First-principles data

formula; method; remark; result
gas-phase reaction P(NEt2)3 → PH(NEt2)2 + EtN=CHMe; CCSD(T)//PBE0-D3(BJ); not checked against measurements; ΔrH(298 K) 88.5 kJ mol⁻¹
gas-phase reaction Al(CH2CHCH2)(CH3)2 → Al(CH3)2 + CH2CHCH2; rev-vdW-DF2//PBE0-D3(BJ); not checked against measurements; heat of reaction, ΔH, at 298 K 267.9 kJ mol⁻¹
gas-phase protolysis MoO2Cl2 + CH3CH(CH3)OH → MoO2(CH3CH(CH3)O)Cl + HCl; ωB97M-V//ωB97X-D3(BJ); this method missed its lab check on transition metals' reaction enthalpies; "reaction enthalpy ΔHr (298 K) -6.2 kJ mol⁻¹; reaction free energy ΔG at 100 °C and 1 bar 5.4 kJ mol⁻¹; reaction free energy ΔG at 200 °C and 1 bar 9.2 kJ mol⁻¹; reaction free energy ΔG at 300 °C and 1 bar 12.9 kJ mol⁻¹; reaction free energy ΔG at 400 °C and 1 bar 16.7 kJ mol⁻¹"
the gas-phase reaction In(NEtMe)3 + HF → InF(NEtMe)2 + HNEtMe; r2SCAN-D4//PBE0-D3(BJ); not checked against measurements; ΔrH(298 K) -78.4 kJ mol⁻¹